crystal, symmetry, case, functional, result
cubic Cs₂LiTlCl₆, Fm3̄m, biaxially strained by +0.5% in the (001) plane, r²SCAN, density 4.005 g/cm³; mean distance to the nearest neighbour 2.819 Å; shortest distance from Li to its first shell of neighbours 2.587 Å; longest distance from Li to its first shell of neighbours 2.637 Å; strain normal to the (001) plane -0.469 %
tetragonal Na₂CsNbO₄, I4̄2m, "-3% biaxial strain in (001), no Poisson relaxation", HSE06, lowest optical phonon at the zone centre (negative if imaginary) 94.42 cm⁻¹
VTaCN, P31m, -, LAK, theoretical band gap 0.00 eV
orthorhombic GdCo₂IrPt₂, Imma, -, PBEsol, energy of mixing from GdIr3Pt2 and GdCo3Pt2 in the P6/mmm structure -1.333 meV/atom; Poisson's ratio (Hill average) 0.316; longitudinal speed of sound in a polycrystal 4.379 km/s; transverse speed of sound in a polycrystal 2.273 km/s; elastic Debye temperature 301.9 K